{"formula": "3R-molybdenum disulphide", "case": "Ru at an interstitial site (Ru_i)", "xc": "DD-RSH-CAM", "nearest-neighbor Ru-S distance (charge state +2) [Å]": 2.36, "nearest-neighbor Ru-S distance (charge state +1) [Å]": 2.32, "nearest-neighbor Ru-S distance (charge state 0) [Å]": 2.30, "nearest-neighbor Ru-S distance (charge state -1) [Å]": 2.17, "nearest-neighbor Ru-S distance (charge state -2) [Å]": 2.18}
{"formula": "1T-hafnium disulphide", "sg": "No. 164", "case": "Ru dopant on a Hf site (Ru_Hf)", "xc": "r2SCAN+rVV10", "nearest-neighbor Ru-S distance (charge state +1) [Å]": 2.39, "Ru off-site displacement, q = +1 [Å]": 0.08, "nearest-neighbor Ru-S distance (charge state 0) [Å]": 2.38, "Ru off-site displacement, q = 0 [Å]": 0.06, "nearest-neighbor Ru-S distance (charge state -1) [Å]": 2.45, "Ru off-site displacement, q = -1 [Å]": 0.02}